Calculated properties

Formula	Space group	Case	Theory	Remark	Net spin moment of the cell [μB]	Largest spin moment on one atom [μB]
hexagonal cadmium selenide	-	Nb incorporated on the Cd sublattice, 25% Nb	r2SCAN	doubtful: the moment doesn't fit the electron count, so bands are partly filled on this k-mesh	2.392	1.640
rock-salt PbTe	Fm-3m	Sn substituting for Te, 1 in 16	M05-2X	-	2	0.551
In2Al4P5Sb	P3m1	neutral Al interstitial, 36-atom cell	r2SCAN	doubtful: the moment doesn't fit the electron count, so bands are partly filled on this k-mesh	0.556	0.049
orthorhombic perovskite strontium stannate	Pnma	Ag incorporated on the Sr sublattice, 1 in 8	PBEsol	-	1	0.349
CoSeBr	P-1	P incorporated on the Se sublattice, 1 in 12	LDA	-	0.998	0.294
In5GaN6	P2	Zn substituting for In (site 2 of 3), 1 in 10	r2SCAN	doubtful	0.480	0.062
MnN4H8Cl2 (bis(hydrazine)manganese(II) chloride)	C2/m	neutral Cl vacancy defect, 45-atom cell	HLE17	-	14	4.621
LaAgCdP2	P3m1	neutral P vacancy (next to 3 Ag, 1 Cd and 3 La), 45-atom cell	PBEsol	doubtful	0.250	0.018
Sr2Mn2OSe2F2	I4/mmm	Bi substituting for Se, 1 in 8	r2SCAN	doubtful	0.111	4.109
Ba2SiO2S2	P21/m	As substituting for S (5-fold site), 1 in 8	LDA	-	1	0.317
β-gallium(II) sulfide	P63/mmc	Cd incorporated on the Ga sublattice, 1 in 16	r²SCAN+D3(BJ)-ATM	doubtful: the moment doesn't fit the electron count, so bands are partly filled on this k-mesh	0.767	0.077
double perovskite Sr2CoNbO6	Fm-3m	Hf incorporated on the Nb sublattice, 1 in 4	WC	doubtful: the result may owe much to the strain of another method's geometry	0.332	0.104
KIO2F2 (potassium difluoroiodate)	Pca21	Ge incorporated on the I sublattice, 1 in 4	r²SCAN+D3(BJ)-ATM	-	1	0.315
CsFeCl4 (cesium tetrachloroferrate(III))	Pnma	neutral interstitial Cl, 24-atom cell	r2SCAN	-	19	3.890
SrV4O10	P-1	Ni incorporated on the vanadium sublattice (site 3 of 4), 1 in 8	PBEsol	doubtful: the moment doesn't fit the electron count, so bands are partly filled on this k-mesh	4.224	1.522
BSF	Amm2	Br incorporated on the S sublattice, 1 in 8	rVV10	doubtful: the moment doesn't fit the electron count, so bands are partly filled on this k-mesh	0.593	0.040
BaLa2S4	I-42d	Rb incorporated on the Ba sublattice, 1 in 4	PBEsol	doubtful: the moment doesn't fit the electron count, so bands are partly filled on this k-mesh	0.535	0.041
BaTiO3 (barium titanate)	C2221	Cs incorporated on the Ba sublattice (site 1 of 2), 1 in 6	PBEsol	-	0.947	0.301
LiMnO2 (lithium manganese(III) oxide)	Fddd	Mg incorporated on the Li sublattice, 1 in 8	r2SCAN	-	1	4.168
Mg2SeTe	R3m	Bi substituting for Se, 1 in 16	optPBE-vdW	-	1.002	0.299
CuZnF5	C2/c	neutral Zn vacancy defect, 28-atom cell	r²SCAN+D4	not the ground state	6	1.123
RbScS2O8	P-3	neutral H interstitial, 36-atom cell	DD-RSH-CAM	-	1	0.863
tetragonal strontium titanate	-	Bi incorporated on the Ti sublattice, 1 in 8	PBEsol	doubtful	0.107	0.017
Ba2SiSe4	Ama2	B substituting for Si, 1 in 4	PBEsol	-	0.999	0.171
wolframite-type gallium tantalate	-	Ag incorporated on the Ga sublattice, 1 in 4	PBEsol	-	1.967	0.746
rock-salt aluminum nitride	-	Pd incorporated on the Al sublattice, 1 in 27	AK13	-	0.996	0.529
LuSi2NbO8	I-4	neutral Lu vacancy, 60-atom cell	EV93	-	3.003	0.298
In3AlAs4	Cm	neutral In-on-As antisite (site 4 of 8), 48-atom cell	r²SCAN+D3(BJ)	doubtful: the moment doesn't fit the electron count, so bands are partly filled on this k-mesh	0.667	0.088
Zn2InPN4	Pmn21	Fe incorporated on the Zn sublattice, 1 in 8	r²SCAN+rVV10	-	4	3.275
Ca2IrNiO6	C2/m	Pd incorporated on the Ir sublattice, 1 in 4	r2SCAN	-	15	1.663
TiClI2	Ama2	neutral Ti vacancy defect, 32-atom cell	r²SCAN+D3(BJ)	-	4	0.976
dolomite-type MnB2SnO6	-	Ni incorporated on the B sublattice, 1 in 8	r2SCAN	-	21	4.437